Simulation summary

Within PBEsol, a (110) slab of S3Ta2 (around 11 angstroms thick, outermost tantalum swapped out for molybdenum) is found to have a mean density of states in a window of roughly ±0.2 eV centred on EF of 0.370 states/eV per atom, a spin polarisation in the vicinity of the Fermi level of 12.93 % and a largest atomic spin magnetic moment of 0.351 μ_B. The (101) facet of tetragonal Ca2Rh in I4/mcm (film 9.2 angstroms in thickness) was studied in r²SCAN, where its mean density of states in a window of roughly ±0.2 eV centred on EF equals 0.626 states/eV per atom.